| formula | symmetry | functional | remark | surface energy [J/m²] |
|---|---|---|---|---|
| Cu3In2Ga3P2S6(001) | P-4m2 | r²SCAN+rVV10 | may be polar | 1.49 |